DFT results

antiparallel HfS₂ bilayer at the midpoint of the sliding path from AbC AcB to AbC BaC, sites lettered from the bottom, anions in capitals, in an applied vertical field D/ε0, positive upward, atoms held fixed | rev-vdW-DF2 (remark: not checked against measurements) | energy relative to AbC AcB stacking at 2 V/nm 12.27 meV per unit cell